calcium yttrium aluminate (I4mm, #107)
functional: AFQMC on the volume (against r2SCAN)
auxiliary-field quantum Monte Carlo correction to the volume: 0.5 %

CuPt-ordered GaAlAs2 (R3m)
functional: AFQMC on the volume (against r2SCAN+rVV10)
auxiliary-field quantum Monte Carlo correction to the volume: 0.6 %

BiSO4F (C2/m, #12)
functional: AFQMC on the volume (against r2SCAN)
auxiliary-field quantum Monte Carlo correction to the volume: -1.4 %

GeSi2O6 (C2/c)
functional: AFQMC on the volume (against r2SCAN)
auxiliary-field quantum Monte Carlo correction to the volume: -1.9 %